Calculated properties

r²SCAN+U+rVV10 shifted to the HSE06 gap gives FeCl2 (No. 12) a refractive index at long wavelengths of 1.90, an electronic permittivity of 3.60, a refractive index at 589 nm of 1.94, a birefringence at long wavelengths of 0.085, a birefringence at 589 nm of 0.096 and a Abbe number of 29. In experiments on FeCl2 (lawrencite, R-3m), the refractive index is 1.567 (at 589 nm).